DFT results

Formula  System  Functional  Remark  Result
gaseous SiF2Br  name: bromodifluorosilyl radical  ωB97M-V without VV10//ωB97X-D3(BJ)  -  dipole moment 1.07 D
gaseous [V(OH)4]2  -  PBE0-D3(BJ)  a ground state's spin is unsure  energy of the broken-symmetry singlet relative to the triplet 0.1 kJ/mol
C49 HfSi2  -  r2SCAN + Boltzmann transport  this method missed its lab check  phonon-limited resistivity at 295 K (along a) 14.1 μΩ cm; phonon-limited resistivity at 295 K (along b) 35.9 μΩ cm; phonon-limited resistivity at 295 K (along c) 11.7 μΩ cm; phonon-limited resistivity at 295 K (averaged over directions) 16.3 μΩ cm
gas-phase dissociative electron attachment e⁻ + Si(CH2tBu)F3 → Si(CH2tBu)F2 + F⁻  -  r2SCAN-D4//ωB97X-D3(BJ)  not checked against measurements  thermochemical threshold energy at 0 K 3.58 eV